Computed values

compound  space group  method  HSE06 mismatch in average coefficient of linear thermal expansion over 300–1000 K against a target of 5 × 10⁻⁶/K [10⁻⁶/K]
HfGeO4  I41/a  derived from first-order quasi-harmonic phonons in HSE06 (with r2SCAN's k-mesh correction)  0.99
monoclinic NdAsO₄  P2₁/c, No. 14  derived from first-order quasi-harmonic phonons in HSE06 (with r2SCAN's k-mesh correction)  3.51